Simulation summary

ZrGeTe4 (space group Cmc21), holes | r2SCAN+SOC (remark: The undoped crystal's own electrons and holes change the coefficient by 10 μV/K or more up to 10¹⁹ per cm³ at 600 K and up to 10¹⁹ at 900 K, and the second set's often at heavier doping and lower temperature too. Those values, of which some even have their sign reversed, hang on the gap, and on giving electrons and holes the same relaxation time. r2SCAN usually makes a gap too narrow. HSE06 gives these bands a gap of 0.62 eV) | S (900 K, doping 1e+18 cm⁻³): -7 μV/K | S (900 K, doping 1e+19 cm⁻³): 150 μV/K | S (900 K, doping 1e+20 cm⁻³): 225 μV/K | S (900 K, doping 1e+21 cm⁻³): 91 μV/K
HgCd₂S₃ (space group Cmc2₁), holes | HSE06+SOC | S (900 K, doping 1e+18 cm⁻³): 720 μV/K | S (900 K, doping 1e+19 cm⁻³): 522 μV/K | S (900 K, doping 1e+20 cm⁻³): 326 μV/K | S (900 K, doping 1e+21 cm⁻³): 147 μV/K